DFT results

Calculations on an O atom (bonded to 2 In and 1 Ga; 3.30 Å from the defect) at an O vacancy (charge 0; the missing O was bonded to 1 In, 2 Ga and 1 Zn; nearest metals Ga at 1.5 Å, Zn at 1.7 Å, Ga at 2.4 Å, In at 2.5 Å and In at 3.5 Å) in amorphous InGaZnO4 (cooled at 270 K/ps) with LAK on r²SCAN geometries (remark: such values missed their lab check; a learned potential made the glass) yield a nuclear quadrupole coupling constant C_Q of ¹⁷O of 4.84 MHz.